Computed values

Calculations on the aqueous cleavage of the Si-N bond of Si(OH)3-NH2 (a cluster model of silicon nitride) by HF (no further explicit waters, etchant at 1 mol/L, associative path) with r²SCAN-D4/SMD//B3LYP-D4 (remark: this method missed its lab check) yield a free energy of the pre-reaction complex with respect to the isolated reactants at 25 °C of -11.5 kJ mol⁻¹, a Gibbs free energy change at 25 °C from the separated reactants to transition state 1 (Si-F bond-forming step) of 9.3 kJ mol⁻¹, a G_rel of the intermediate (adduct, 25 °C, separated reactants as reference) of -81.5 kJ mol⁻¹, a G_rel(TS2) at 25 °C (Si–N bond rupture, isolated reactants = 0) of -60.5 kJ mol⁻¹ and a G_rel of the product complex (25 °C, reference: infinitely separated reactants) of -82.3 kJ mol⁻¹. Calculations on the aqueous oxidation of the Si-Si bond of Si(OH)3-Si(SiH3)(GeH3)2 (a cluster model of SiGe) by H2O2 (3 further explicit waters, etchant at 1 mol/L, multistep oxidation) with LC-ωPBE-D3(BJ)/SMD//B3LYP-D4 (remark: this method missed its lab check) yield a free energy of the pre-reaction complex with respect to the isolated reactants at 25 °C of 13.9 kJ mol⁻¹, a ΔG‡(TS1) vs. separated reactants (Si–O formation + H transfer, 25 °C) of 71.3 kJ mol⁻¹, a G_rel of the intermediate (adduct, 25 °C, separated reactants as reference) of 73.6 kJ mol⁻¹, a Gibbs free energy of TS2 (Si–O bond formation, Si–Si and O–O bond cleavage, 2 H transfers) relative to the separated reactants at 25 °C of 116.8 kJ mol⁻¹ and a G_rel of the product complex (25 °C, reference: infinitely separated reactants) of -494.9 kJ mol⁻¹. With ωB97M-V/C-PCM//B3LYP-D4, we obtain for the Si–Si bond-breaking reaction between HF and the silicon model molecule SiH3-SiH3 in H2O solution (6 further explicit waters, etchant at 1 mol/L, associative path) (remark: this method missed its lab check) a free energy of the pre-reaction complex with respect to the isolated reactants at 25 °C of 36.8 kJ mol⁻¹, a Gibbs free energy change at 25 °C from the separated reactants to transition state 1 (Si-F bond-forming step) of 94.1 kJ mol⁻¹, a G_rel of the intermediate (adduct, 25 °C, separated reactants as reference) of 83.4 kJ mol⁻¹, a G(TS2) − G(separated reactants) for Si–Si breaking with 2 H transfers at 25 °C of 103.7 kJ mol⁻¹ and a G_rel of the product complex (25 °C, reference: infinitely separated reactants) of -54.8 kJ mol⁻¹. Calculations on the aqueous-phase scission of the Si-O linkage by HF2⁻ in the Si(CH3)(OH)2-OSiH3 cluster representing an organosilicate low-κ dielectric (1 further explicit water, etchant at 1 mol/L, associative path) with PBE0-D3(BJ)/SMD//B3LYP-D4 (remark: this method missed its lab check; with so few waters the separated reactants lie too high, so the etchant seems too reactive) yield a free energy of the pre-reaction complex with respect to the isolated reactants at 25 °C of 5.2 kJ mol⁻¹, a Gibbs free energy change at 25 °C from the separated reactants to transition state 1 (Si-F bond-forming step) of 58.8 kJ mol⁻¹, a G_rel of the intermediate (adduct, 25 °C, separated reactants as reference) of 48.9 kJ mol⁻¹, a free energy of the second transition state (Si–O bond breaking and hydrogen transfer) with respect to the isolated reactants at 25 °C of 59.2 kJ mol⁻¹ and a G_rel of the product complex (25 °C, reference: infinitely separated reactants) of 5.9 kJ mol⁻¹. Calculations on the aqueous oxidation of the Si-Sb bond of SiH2(OH)-SbH2 (a cluster model of antimony-doped silicon) by H2O2 with NH3 (3 further explicit waters, etchant at 1 mol/L, its parts already together, multistep oxidation) with LC-ωPBE-D3(BJ)/SMD//B3LYP-D4 (remark: this method missed its lab check) yield a free energy of the pre-reaction complex with respect to the isolated reactants at 25 °C of 19.1 kJ mol⁻¹, a Gibbs free energy change at 25 °C from the separated reactants to transition state 1 (Si-O bond-forming step) of 50.5 kJ mol⁻¹, a relative free energy ΔG of the adduct IM1 at 25 °C (separated reactants taken as zero) of 36.0 kJ mol⁻¹, a free energy of intermediate 2, with the bond cleaved and a new group on the centre, relative to the isolated reactants at 25 °C of 20.6 kJ mol⁻¹, a Gibbs energy of the third transition state relative to the separated reactants (Sb-O forms, O-O breaks and H transfer, 25 °C) of 42.7 kJ/mol and a G_rel of the product complex (25 °C, reference: infinitely separated reactants) of -410.8 kJ mol⁻¹. With ωB97M-V/SMD//B3LYP-D4, we obtain for NH3-induced splitting of Si(OSiH3)3-OH (SiO2 model cluster) at its Si–O bond under aqueous conditions (3 further explicit waters, etchant at 1 mol/L, associative path) (remark: this method missed its lab check) a free energy of the pre-reaction complex with respect to the isolated reactants at 25 °C of 23.8 kJ mol⁻¹, a Gibbs energy ΔG at 25 °C of transition state 2 (2 hydrogen transfers) referenced to infinitely separated reactants of 134.6 kJ mol⁻¹, a ΔG(IM2) relative to isolated reactants (adduct, T = 25 °C) of 133.1 kJ mol⁻¹ and a Gibbs free energy of TS3 (H transfer) relative to the separated reactants at 25 °C of 134.4 kJ mol⁻¹. Calculations on the aqueous oxidation of the Si-H bond of Si(OH)-H on an edge of a ten-atom cage cut from silicon and capped with H, as on a (100) face (a cluster model of silicon) by H2O2 with HCl (3 further explicit waters, etchant at 1 mol/L, its parts already together, multistep oxidation) with r²SCAN-D4/SMD//B3LYP-D4 (remark: this method missed its lab check) yield a free energy of the pre-reaction complex with respect to the isolated reactants at 25 °C of 18.3 kJ mol⁻¹, a ΔG‡(TS1) vs. separated reactants (Si–O formation + H transfer, 25 °C) of 48.3 kJ mol⁻¹, a relative free energy ΔG of the adduct IM1 at 25 °C (separated reactants taken as zero) of 44.9 kJ mol⁻¹, a ΔG(IM2) relative to isolated reactants (adduct, T = 25 °C) of 48.4 kJ mol⁻¹, a Gibbs energy of the third transition state relative to the separated reactants (H-O forms, Si-H breaks, O-O breaks and 2 H transfers, 25 °C) of 77.5 kJ/mol and a G_rel of the product complex (25 °C, reference: infinitely separated reactants) of -430.4 kJ mol⁻¹. Calculations on the aqueous cleavage of the Hf-O bond of Hf(OH)3-OHf(OH)3 (a cluster model of HfO2) by HF (2 further explicit waters, etchant at 1 mol/L, a path on which the metal first binds the new group) with r²SCAN-D4/SMD//B3LYP-D4 (remark: this method missed its lab check; includes the metal's uptake of water; the metal may hold too few waters; forms with a further bridge, which can be much lower, were left out) yield a free energy of the pre-reaction complex with respect to the isolated reactants at 25 °C of -59.9 kJ mol⁻¹, a ΔG‡(TS1) vs. separated reactants (Hf–F formation + H transfer, 25 °C) of -39.3 kJ mol⁻¹, a free energy at 25 °C of the intermediate with the bond unbroken and a new non-aqua ligand on the metal centre, relative to the isolated reactants of -119.6 kJ mol⁻¹, a G_rel(TS2) at 25 °C (Hf–O bond rupture, isolated reactants = 0) of -72.6 kJ mol⁻¹ and a G_rel of the product complex (25 °C, reference: infinitely separated reactants) of -75.3 kJ mol⁻¹. Calculations on the aqueous cleavage of the Si-Si bond of Si(OH)F-Si on an edge of a ten-atom silicon cage capped with H, as on a (100) face (a cluster model of silicon), by water (helped by H3PO4) (3 further explicit waters, etchant at 1 mol/L, associative path) with r²SCAN-D4/SMD//B3LYP-D4 (remark: this method missed its lab check) yield a free energy of the pre-reaction complex with respect to the isolated reactants at 25 °C of 4.7 kJ mol⁻¹, a relative free energy ΔG of the adduct IM1 at 25 °C (separated reactants taken as zero) of 75.0 kJ mol⁻¹, a free energy of the Si–Si cleavage transition state TS2 at 25 °C relative to the reactants at infinite separation of 80.5 kJ mol⁻¹, a free energy of intermediate 2, with the bond cleaved and a new group on the centre, relative to the isolated reactants at 25 °C of 56.3 kJ mol⁻¹, a Gibbs free energy of TS3 (H transfer) relative to the separated reactants at 25 °C of 56.2 kJ mol⁻¹ and a G_rel of the product complex (25 °C, reference: infinitely separated reactants) of -64.4 kJ mol⁻¹. Calculations on the breaking of the Hf-O bond in a cluster model of HfO2, Hf(OH)3-OHf(OH)3, on reaction with F⁻ in the aqueous phase (4 further explicit waters, etchant at 1 mol/L, a path on which the metal first binds the new group) with PBE0-D3(BJ)/SMD//B3LYP-D4 (remark: this method missed its lab check; includes the metal's uptake of water; the metal may hold too few waters; forms with a further bridge, which can be much lower, were left out) yield a free energy of the pre-reaction complex with respect to the isolated reactants at 25 °C of -73.3 kJ mol⁻¹, a Gibbs free energy change at 25 °C from the separated reactants to transition state 1 (Hf-F bond-forming step) of -41.7 kJ mol⁻¹, a free energy at 25 °C of the intermediate with the bond unbroken and a new non-aqua ligand on the metal centre, relative to the isolated reactants of -114.2 kJ mol⁻¹, a G_rel(TS2) at 25 °C (Hf–O bond rupture, isolated reactants = 0) of -57.3 kJ mol⁻¹ and a G_rel of the product complex (25 °C, reference: infinitely separated reactants) of -95.7 kJ mol⁻¹. Calculations on the aqueous cleavage of the Sn-O bond of Sn(CH3)2(OH)-OSn(OH)2CH3 (a cluster model of a tin-oxo resist) by H2O2 (keeping its O-O bond) (3 further explicit waters, etchant at 1 mol/L, a path on which the metal first binds the new group) with ωB97M-V/SMD//B3LYP-D4 (remark: this method missed its lab check; includes the metal's uptake of water; the metal may hold too few waters; forms with a further bridge, which can be much lower, were left out) yield a free energy of the pre-reaction complex with respect to the isolated reactants at 25 °C of -6.4 kJ mol⁻¹, a ΔG‡(TS1) vs. separated reactants (Sn–O formation + H transfer, 25 °C) of 13.7 kJ mol⁻¹, a free energy at 25 °C of the intermediate with the bond unbroken and a new non-aqua ligand on the metal centre, relative to the isolated reactants of -12.0 kJ mol⁻¹ and a G_rel of the product complex (25 °C, reference: infinitely separated reactants) of 3.5 kJ mol⁻¹. Calculations on the aqueous cleavage of the Si-O bond of Si(GeH3)3-OH (a cluster model of SiGe) by water (helped by H3PO4) (3 further explicit waters, etchant at 1 mol/L, associative path) with ωB97M-V/C-PCM//B3LYP-D4 (remark: this method missed its lab check) yield a free energy of the pre-reaction complex with respect to the isolated reactants at 25 °C of 22.8 kJ mol⁻¹, a ΔG‡(TS1) relative to separated reactants (Si–O formation + 2 H transfers, 25 °C) of 88.4 kJ mol⁻¹, a G_rel of the intermediate (adduct, 25 °C, separated reactants as reference) of 83.8 kJ mol⁻¹, a G_rel of the second TS (Si–O bond rupture with 2 H transfers, 25 °C, isolated reactants = 0) of 85.3 kJ mol⁻¹ and a G_rel of the product complex (25 °C, reference: infinitely separated reactants) of 29.0 kJ mol⁻¹. Calculations on the aqueous cleavage of the Ge-Si bond of GeH2(SiH3)-SiH3 (a cluster model of SiGe) by OH⁻ (no further explicit waters, etchant at 1 mol/L, direct path with no adduct) with LC-ωPBE-D3(BJ)/SMD//B3LYP-D4 (remark: this method missed its lab check; with so few waters the separated reactants lie too high, so the etchant seems too reactive) yield a free energy of the pre-reaction complex with respect to the isolated reactants at 25 °C of 18.4 kJ mol⁻¹, a Gibbs free energy of the intermediate (bond cleaved, new group on the central atom) relative to the separated reactants at 25 °C of 66.1 kJ mol⁻¹, a free energy of the hydrogen-transfer transition state TS2 with respect to the isolated reactants at 25 °C of 86.6 kJ mol⁻¹ and a G_rel of the product complex (25 °C, reference: infinitely separated reactants) of 23.3 kJ mol⁻¹. Calculations on the aqueous-phase hydrolysis of the Ti-O linkage by water in the Ti(OH)3-OTi(OH)3 cluster representing TiO2 (1 further explicit water, in pure water, hydrolysis) with r²SCAN-D4/SMD//B3LYP-D4 (remark: this method missed its lab check; includes the metal's uptake of water; the metal may hold too few waters; forms with a further bridge, which can be much lower, were left out) yield a free energy of the pre-reaction complex with respect to the isolated reactants at 25 °C of 1.8 kJ mol⁻¹, an activation free energy ΔG‡ for breaking the Ti-O bond at 25 °C (referenced to infinitely separated reactants) of 38.8 kJ mol⁻¹ and a G_rel of the product complex (25 °C, reference: infinitely separated reactants) of 30.1 kJ mol⁻¹. Calculations on H3PO4-induced splitting of Si(OSiH3)(OH)2-OSiH3 (SiO2 model cluster) at its Si–O bond under aqueous conditions (2 further explicit waters, etchant at 1 mol/L, associative path) with PBE0-D3(BJ)/SMD//B3LYP-D4 (remark: this method missed its lab check) yield a free energy of the pre-reaction complex with respect to the isolated reactants at 25 °C of 14.8 kJ mol⁻¹, a Gibbs free energy change at 25 °C from the separated reactants to transition state 1 (Si-O bond-forming step) of 43.9 kJ mol⁻¹, a relative free energy ΔG of the adduct IM1 at 25 °C (separated reactants taken as zero) of 37.2 kJ mol⁻¹, a free energy of the hydrogen-transfer transition state TS2 with respect to the isolated reactants at 25 °C of 64.4 kJ mol⁻¹, a ΔG(IM2) relative to isolated reactants (adduct, T = 25 °C) of 60.0 kJ mol⁻¹ and a G_rel of the product complex (25 °C, reference: infinitely separated reactants) of 15.4 kJ mol⁻¹. Calculations on aq. HO2⁻ oxidation of SiH(SiH3)2-SiH3 (Si-Si bond, Si cluster model) (6 further explicit waters, etchant at 1 mol/L, multistep oxidation) with ωB97M-V/SMD//B3LYP-D4 (remark: this method missed its lab check) yield a free energy of the pre-reaction complex with respect to the isolated reactants at 25 °C of 30.0 kJ mol⁻¹, a Gibbs free energy change at 25 °C from the separated reactants to transition state 1 (Si-O bond-forming step) of 36.3 kJ mol⁻¹, a Gibbs energy change on forming the intermediate (bond not yet broken) from the isolated reactants at 25 °C of 23.4 kJ mol⁻¹, a Gibbs free energy of TS2 relative to the free reactants at 25 °C (2 Si–O bonds form, Si–Si breaks and O–O breaks) of 60.9 kJ mol⁻¹ and a G_rel of the product complex (25 °C, reference: infinitely separated reactants) of -478.7 kJ mol⁻¹. Calculations on the aqueous-phase hydrolysis of the In-O linkage by water in the In(OH)F(H2O)-OIn(OH)2(H2O) cluster representing In2O3 (3 further explicit waters, in pure water, hydrolysis) with r²SCAN-D4/SMD//B3LYP-D4 (remark: this method missed its lab check; includes the metal's uptake of water; the metal may hold too few waters; forms with a further bridge, which can be much lower, were left out) yield a free energy of the pre-reaction complex with respect to the isolated reactants at 25 °C of -73.5 kJ mol⁻¹, an activation free energy ΔG‡ for breaking the In-O bond at 25 °C (referenced to infinitely separated reactants) of -40.4 kJ mol⁻¹ and a G_rel of the product complex (25 °C, reference: infinitely separated reactants) of -43.7 kJ mol⁻¹. With ωB97M-V/SMD//B3LYP-D4, we obtain for the rupture of the Si–N linkage of Si(OH)2F-NHSiH3, a molecular model of silicon nitride, by HF together with HCl in aqueous medium (3 further explicit waters, etchant at 1 mol/L, its parts already together, associative path) (remark: this method missed its lab check) a free energy of the pre-reaction complex with respect to the isolated reactants at 25 °C of 19.5 kJ mol⁻¹, a Gibbs free energy change at 25 °C from the separated reactants to transition state 1 (Si-F bond-forming step) of 29.9 kJ mol⁻¹, a G_rel of the intermediate (adduct, 25 °C, separated reactants as reference) of -25.5 kJ mol⁻¹, a G_rel(TS2) at 25 °C (Si–N bond rupture, isolated reactants = 0) of -15.8 kJ mol⁻¹ and a G_rel of the product complex (25 °C, reference: infinitely separated reactants) of -67.8 kJ mol⁻¹. Calculations on HF2⁻(aq) with NH4⁺(aq) cleaving the Si-Si bond of SiH(OH)-Si on an edge of a ten-atom silicon cluster capped with H modelling a (100) surface (3 further explicit waters, etchant at 1 mol/L, its parts already together, associative path) with PBE0-D3(BJ)/SMD//B3LYP-D4 (remark: this method missed its lab check) yield a free energy of the pre-reaction complex with respect to the isolated reactants at 25 °C of 14.9 kJ mol⁻¹, a ΔG‡(TS1) relative to separated reactants (Si–F formation + 2 H transfers, 25 °C) of 56.5 kJ mol⁻¹, a relative free energy ΔG of the adduct IM1 at 25 °C (separated reactants taken as zero) of 39.3 kJ mol⁻¹, a free energy of the Si–Si cleavage transition state TS2 at 25 °C relative to the reactants at infinite separation of 66.6 kJ mol⁻¹, a free energy of intermediate 2, with the bond cleaved and a new group on the centre, relative to the isolated reactants at 25 °C of 51.5 kJ mol⁻¹ and a G_rel of the 3rd TS (2 H transfers, T = 25 °C, separated reactants as reference) of 52.8 kJ mol⁻¹. With DLPNO-CCSD(T)/CBS//B3LYP-D4 plus ωB97M-V/SMD solvation, we obtain for the aqueous-phase hydrolysis of the Si-O linkage by water in the Si(OH)F2-OSiH3 cluster representing SiO2 (4 further explicit waters, in pure water, associative path) (remark: this method missed its lab check) a free energy of the pre-reaction complex with respect to the isolated reactants at 25 °C of 23.3 kJ mol⁻¹, a Gibbs free energy change at 25 °C from the separated reactants to transition state 1 (Si-O bond-forming step) of 39.8 kJ mol⁻¹, a relative free energy ΔG of the adduct IM1 at 25 °C (separated reactants taken as zero) of 28.8 kJ mol⁻¹, a free energy of the hydrogen-transfer transition state TS2 with respect to the isolated reactants at 25 °C of 43.5 kJ mol⁻¹, a ΔG(IM2) relative to isolated reactants (adduct, T = 25 °C) of 33.9 kJ mol⁻¹ and a Gibbs free energy of TS3 (H transfer) relative to the separated reactants at 25 °C of 57.0 kJ mol⁻¹. With LC-ωPBE-D3(BJ)/SMD//B3LYP-D4, we obtain for Si-O bond breaking by HF2⁻(aq) in SiO2 modeled as a Si(OSiH3)(OH)2-OSiH3 cluster (no further explicit waters, etchant at 1 mol/L, associative path) (remark: this method missed its lab check; with so few waters the separated reactants lie too high, so the etchant seems too reactive) a free energy of the pre-reaction complex with respect to the isolated reactants at 25 °C of 0.2 kJ mol⁻¹, a Gibbs free energy change at 25 °C from the separated reactants to transition state 1 (Si-F bond-forming step) of 37.0 kJ mol⁻¹, a G_rel of the intermediate (adduct, 25 °C, separated reactants as reference) of 23.7 kJ mol⁻¹, a free energy of the second transition state (Si–O bond breaking and hydrogen transfer) with respect to the isolated reactants at 25 °C of 41.3 kJ mol⁻¹ and a G_rel of the product complex (25 °C, reference: infinitely separated reactants) of 12.4 kJ mol⁻¹. With PBE0-D3(BJ)/SMD//B3LYP-D4, we obtain for the aqueous cleavage of the Si-O bond of Si(CH=CH2)(CH3)2-OSiH3 (a cluster model of a silylated oxide or low-k film) by water (helped by H3PO4) (3 further explicit waters, etchant at 1 mol/L, associative path) (remark: this method missed its lab check) a free energy of the pre-reaction complex with respect to the isolated reactants at 25 °C of 14.0 kJ mol⁻¹, a ΔG‡(TS1) relative to separated reactants (Si–O formation + 2 H transfers, 25 °C) of 103.9 kJ mol⁻¹, a G_rel of the intermediate (adduct, 25 °C, separated reactants as reference) of 103.5 kJ mol⁻¹ and a G_rel of the product complex (25 °C, reference: infinitely separated reactants) of 27.5 kJ mol⁻¹. Calculations on the breaking in water of the tungsten–oxygen bond of WO2(OH)-OWO2OH, a cluster mimicking WO3, by NH2OH binding through its own oxygen (3 further explicit waters, etchant at 1 mol/L, a path on which the metal first binds the new group) with ωB97M-V/SMD//B3LYP-D4 (remark: this method missed its lab check; includes the metal's uptake of water; the metal may hold too few waters; forms with a further bridge, which can be much lower, were left out) yield a free energy of the pre-reaction complex with respect to the isolated reactants at 25 °C of -54.4 kJ mol⁻¹, a ΔG‡(TS1) vs. separated reactants (W–O formation + H transfer, 25 °C) of -39.7 kJ mol⁻¹, a free energy at 25 °C of the intermediate with the bond unbroken and a new non-aqua ligand on the metal centre, relative to the isolated reactants of -71.0 kJ mol⁻¹, a G_rel(TS2) at 25 °C (W–O bond rupture, isolated reactants = 0) of -29.2 kJ mol⁻¹ and a G_rel of the product complex (25 °C, reference: infinitely separated reactants) of -33.3 kJ mol⁻¹. Calculations on the Sn-O bond-breaking step in wet etching of a tin-oxo resist by aqueous HF (cluster model Sn(OH)3-OSn(OH)2CH3) (3 further explicit waters, etchant at 1 mol/L, a path on which the metal first binds the new group) with ωB97M-V/C-PCM//B3LYP-D4 (remark: this method missed its lab check; includes the metal's uptake of water; the metal may hold too few waters; forms with a further bridge, which can be much lower, were left out) yield a free energy of the pre-reaction complex with respect to the isolated reactants at 25 °C of -57.1 kJ mol⁻¹, a ΔG‡(TS1) vs. separated reactants (Sn–F formation + H transfer, 25 °C) of -27.3 kJ mol⁻¹, a free energy at 25 °C of the intermediate with the bond unbroken and a new non-aqua ligand on the metal centre, relative to the isolated reactants of -84.0 kJ mol⁻¹, a G_rel(TS2) at 25 °C (Sn–O bond rupture, isolated reactants = 0) of -47.0 kJ mol⁻¹ and a G_rel of the product complex (25 °C, reference: infinitely separated reactants) of -69.1 kJ mol⁻¹. Calculations on the aqueous cleavage of the Si-H bond of Si(OH)3-H by F⁻ with NH4⁺ (3 further explicit waters, etchant at 1 mol/L, its parts already together, associative path) with LC-ωPBE-D3(BJ)/SMD//B3LYP-D4 (remark: this method missed its lab check) yield a free energy of the pre-reaction complex with respect to the isolated reactants at 25 °C of 15.1 kJ mol⁻¹, a Gibbs free energy change at 25 °C from the separated reactants to transition state 1 (Si-F bond-forming step) of 39.7 kJ mol⁻¹, a G_rel of the intermediate (adduct, 25 °C, separated reactants as reference) of 32.9 kJ mol⁻¹, a G_rel of the second TS (Si–H bond rupture with H transfer, 25 °C, zero at the isolated reactants) of 82.7 kJ mol⁻¹ and a G_rel of the product complex (25 °C, reference: infinitely separated reactants) of -59.6 kJ mol⁻¹. With r²SCAN-D4/SMD//B3LYP-D4, we obtain for aqueous HF/H3O⁺ etching of the Si-N bond of SiF2-NH within the SiF2NH(SiH2NH)3 ring (cluster representing silicon nitride) (3 further explicit waters, etchant at 1 mol/L, its parts already together, associative path) (remark: this method missed its lab check) a free energy of the pre-reaction complex with respect to the isolated reactants at 25 °C of 22.9 kJ mol⁻¹, a ΔG‡(TS1) relative to separated reactants (Si–F formation + 2 H transfers, 25 °C) of 32.2 kJ mol⁻¹, a relative free energy ΔG of the adduct IM1 at 25 °C (separated reactants taken as zero) of -3.8 kJ mol⁻¹, a ΔG(IM2) relative to isolated reactants (adduct, T = 25 °C) of -18.5 kJ mol⁻¹ and a G_rel of the product complex (25 °C, reference: infinitely separated reactants) of -74.9 kJ mol⁻¹. With ωB97M-V/SMD//B3LYP-D4, we obtain for acidic hydrolytic scission of Ge-H in the SiGe cluster model GeH(SiH3)2-H by H3O⁺ in water (3 further explicit waters, etchant at 1 mol/L, direct path with no adduct) (remark: this method missed its lab check) a free energy of the pre-reaction complex with respect to the isolated reactants at 25 °C of 35.0 kJ mol⁻¹, a G(TS) − ΣG(isolated reactants) at 25 °C for Ge–O formation and Ge–H scission with transfer of 2 H of 148.3 kJ mol⁻¹ and a G_rel of the product complex (25 °C, reference: infinitely separated reactants) of 34.6 kJ mol⁻¹. With LC-ωPBE-D3(BJ)/SMD//B3LYP-D4, we obtain for hydrolytic cleavage of the silicon–germanium bond of the SiGe model compound SiH(GeH3)2-GeH3 facilitated by aqueous H3PO4 (3 further explicit waters, etchant at 1 mol/L, direct path with no adduct) (remark: this method missed its lab check) a free energy of the pre-reaction complex with respect to the isolated reactants at 25 °C of 27.5 kJ mol⁻¹, a Gibbs energy of the first transition state relative to the separated reactants (Si-O forms, Si-Ge breaks and 2 H transfers, 25 °C) of 144.1 kJ/mol, a Gibbs free energy of the intermediate (bond cleaved, new group on the central atom) relative to the separated reactants at 25 °C of 136.4 kJ mol⁻¹, a Gibbs energy ΔG at 25 °C of transition state 2 (3 hydrogen transfers) referenced to infinitely separated reactants of 135.4 kJ mol⁻¹ and a G_rel of the product complex (25 °C, reference: infinitely separated reactants) of -2.6 kJ mol⁻¹. With PBE0-D3(BJ)/SMD//B3LYP-D4, we obtain for Ti–O bond cleavage in the titanium silicate cluster model Ti(OSiH3)2(OH)–OSiH3 by aqueous H2O2 with the reagent's O–O bond left intact (3 further explicit waters, etchant at 1 mol/L, a path on which the metal first binds the new group) (remark: this method missed its lab check; includes the metal's uptake of water; the metal may hold too few waters; forms with a further bridge, which can be much lower, were left out) a free energy of the pre-reaction complex with respect to the isolated reactants at 25 °C of 24.4 kJ mol⁻¹, a Gibbs free energy change at 25 °C from the separated reactants to transition state 1 (Ti-O bond-forming step) of 37.9 kJ mol⁻¹, a G_rel of the 1st intermediate (intact bond, new metal-bound group other than H2O, T = 25 °C, referenced to separated reactants) of 27.6 kJ mol⁻¹, a Gibbs energy ΔG at 25 °C of transition state 2 (3 hydrogen transfers) referenced to infinitely separated reactants of 43.9 kJ mol⁻¹, a ΔG of the second intermediate vs. separated reactants (bond intact, new ligand other than H2O on the metal, 25 °C) of 3.8 kJ mol⁻¹ and a G_rel of the 3rd TS (2 H transfers, T = 25 °C, separated reactants as reference) of 7.2 kJ mol⁻¹. With ωB97M-V/C-PCM//B3LYP-D4, we obtain for the aqueous cleavage of the Sc-N bond of ScF2(H2O)-NHSc(OH)2(H2O) (a cluster model of ScN) by acid hydrolysis with H3O⁺ (3 further explicit waters, etchant at 1 mol/L, hydrolysis) (remark: this method missed its lab check; includes the metal's uptake of water; the metal may hold too few waters; forms with a further bridge, which can be much lower, were left out) a free energy of the pre-reaction complex with respect to the isolated reactants at 25 °C of -167.6 kJ mol⁻¹, a G_rel(TS) referenced to separated reactants, Sc-N bond cleavage plus H transfer, 25 °C of -104.7 kJ mol⁻¹ and a G_rel of the product complex (25 °C, reference: infinitely separated reactants) of -211.7 kJ mol⁻¹. With ωB97M-V/C-PCM//B3LYP-D4, we obtain for oxidation by aqueous peracetic acid (PAA) of the Si-H bond in silicon modeled as a SiH(SiH3)F-H cluster (3 further explicit waters, etchant at 1 mol/L, multistep oxidation) (remark: this method missed its lab check) a free energy of the pre-reaction complex with respect to the isolated reactants at 25 °C of 24.2 kJ mol⁻¹, a ΔG‡(TS1) vs. separated reactants (Si–O formation + H transfer, 25 °C) of 45.1 kJ mol⁻¹, a G_rel of the intermediate (adduct, 25 °C, separated reactants as reference) of 49.8 kJ mol⁻¹, a TS2 free energy relative to the sum of the isolated reactants (H-O forms as Si-H and O-O break with H transfer, T = 25 °C) of 95.1 kJ mol⁻¹ and a G_rel of the product complex (25 °C, reference: infinitely separated reactants) of -422.5 kJ mol⁻¹. Calculations on the Ge-Ge bond-breaking attack of HF2⁻(aq) on the Ge(GeH3)(OH)2-GeH3 cluster model of germanium (2 further explicit waters, etchant at 1 mol/L, direct path with no adduct) with ωB97M-V/SMD//B3LYP-D4 (remark: this method missed its lab check) yield a free energy of the pre-reaction complex with respect to the isolated reactants at 25 °C of 18.4 kJ mol⁻¹, a Gibbs free energy change from the isolated reactants to the first transition state, where the germanium–fluorine bond forms and the germanium–germanium bond breaks, at 25 °C of 113.2 kJ mol⁻¹, a Gibbs free energy of the intermediate (bond cleaved, new group on the central atom) relative to the separated reactants at 25 °C of 104.9 kJ mol⁻¹, a Gibbs energy ΔG at 25 °C of transition state 2 (3 hydrogen transfers) referenced to infinitely separated reactants of 124.8 kJ mol⁻¹ and a G_rel of the product complex (25 °C, reference: infinitely separated reactants) of -10.4 kJ mol⁻¹.